Simulation summary

When the N–Sc complex (NO–ScHf) in HfO₂ (space group Pca2₁, orthorhombic) (charge +3, spin 1/2, on the O site with 3 Hf at a mean 2.10 Å, about C1 symmetry, nucleus: O with 1 N at 1.35 Å, 1 Sc at 2.27 Å and 2 Hf at 2.30 to 2.43 Å, 1.35 Å from the atom with the most spin) is calculated with HSE06 (remark: the electron may be partly the host's own), the Fermi contact hyperfine coupling a_iso of ¹⁷O is -18.6 MHz, the uniaxial hyperfine constant b of the oxygen-17 nucleus (A∥ = a + 2b) is -26.7 MHz, the ¹⁷O C_Q is -12.6 MHz, the EFG asymmetry parameter η is 0.51, the net spin within the atom's Voronoi cell is 0.143 electrons and the s-orbital spin population in the atom's PAW sphere is 0.003 electrons.

When the Ca–vacancy complex (CaAl–VO) in alpha-Al₂O₃ (space group R3̄c, rhombohedral) (charge 0, spin 1/2, about C1 symmetry, nucleus: O with 4 Al at 1.87 to 2.04 Å, 1.95 Å from the atom with the most spin) is calculated with r2SCAN on HSE06 geometries (remark: in a test radical the isotropic part was over 25% off the all-electron value), the Fermi contact hyperfine coupling a_iso of ¹⁷O is -22.5 MHz and the uniaxial hyperfine constant b of the oxygen-17 nucleus (A∥ = a + 2b) is -4.67 MHz.

When the Ti–O complex (Ti_Zr–Oᵢ) in baddeleyite (ZrO₂) (charge +1, spin 1/2, about C1 symmetry, nucleus: O with 1 O at 1.35 Å, 1 Ti at 2.11 Å and 2 Zr at 2.37 to 2.42 Å, 1.35 Å from the atom with the most spin) is calculated with PBEsol on HSE06 geometries, the Fermi contact hyperfine coupling a_iso of ¹⁷O is -12.2 MHz, the uniaxial hyperfine constant b of the oxygen-17 nucleus (A∥ = a + 2b) is -40.7 MHz, the ¹⁷O C_Q is -13.7 MHz and the net spin within the atom's Voronoi cell is 0.229 electrons.

When a substitutional Ag impurity at the Hf site (AgHf) in HfZrO₄ (space group Pc, monoclinic) (polar orthorhombic phase, Hf and Zr in alternate (001) planes, charge -2, spin 1/2, about C1 symmetry, nucleus: O with 1 Hf at 2.06 Å, 1 Zr at 2.06 Å and 1 Ag at 2.10 Å, 2.1 Å from the atom with the most spin) is calculated with HSE06, the Fermi contact hyperfine coupling a_iso of ¹⁷O is -60.1 MHz, the uniaxial hyperfine constant b of the oxygen-17 nucleus (A∥ = a + 2b) is -21.4 MHz, the ¹⁷O C_Q is -3.57 MHz, the EFG asymmetry parameter η is 0.63, the net spin within the atom's Voronoi cell is 0.128 electrons and the s-orbital spin population in the atom's PAW sphere is 0.008 electrons.